Calculated properties

compound & space group & functional & bulk elastic modulus [GPa] \\
\hline
TaMoRh8 & Cmmm, orthorhombic & PET-OMat-S (machine-learned potential) & 236 \\